Calculated properties

Crystal; Space group; System; Functional; Remark; Result
CoNi5; Cmmm; -; HSE; -; ΔH_f -0.1 eV atom⁻¹
KPH2; Imm2; -; PET-MAD-S 1.6 (machine-learned potential); -; V/N 20 Å^3/atom
ordered In0.5Ga0.5As; P3m1; -; SCAN; -; ΔH_f -0.3 eV atom⁻¹
ordered In0.6Ga0.2Al0.2Sb; Cm; pressure: 4 GPa; HSE; -; V/N 30 Å^3/atom
211 MAX phase Ta2AlC; -; -; HSE03; -; frequency of the lowest Γ-point optical mode (negative values denote imaginary frequencies) 65.24 cm-1
TiZr2S6; C2/m; -; vdW-DF2; -; m_h* (harmonic average over directions) 0.847 mₑ
Ba2OsBiO6; R-3; -; HISS; not the ground state; m_e* 0.62 mₑ
Zr4AuSnC2; P-6m2; -; MACE-MPA-0 (machine-learned potential); -; V/N 18 Å^3/atom